Simulation summary

Crystal, System, Functional, Remark, B–C distance for the scissile bond (attacked to departing atom) [Å], d(B–O) between the attacked atom and the O from the molecule [Å], "O–H distance (O from the molecule, H the transferred atom) [Å]", Distance between the leaving C and the transferred H [Å]
amorphous SiBCN with 8% H (modelled as Si28B24N54C8H10), "reaction B-C + CH3OH → B-OCH3 + H-C of one molecule with one B-C bond, at one 1.6 Å bond picked as typical, with the attacked B bonded to 2 N and 1 C, and the leaving C to 2 B and 2 Si at angles of 92°, 118° and 121° to the bond, in the product", r2SCAN+rVV10, the glass is a bond-switching model, 2.59, 1.36, 1.77, 1.08